{"formula": "InAl2PAs2", "sg": "Imm2", "xc": "MS1", "calculated band gap [eV]": 1.97}